Calculations on an oxygen–oxygen defect pair (O<sub>As</sub>–O<sub>As</sub>) in zincblende GaAs (defect charge +2, point group C2v) with RPBE at r²SCAN's lattice yield a mean O–Ga distance over 3 neighbors of the other O of the defect pair in a 64-site cell with one k-point of 2.031 angstrom and an average distance between one of the two defect O atoms and 3 neighboring Ga atoms (64-site supercell, single k-point) of 2.036 angstrom.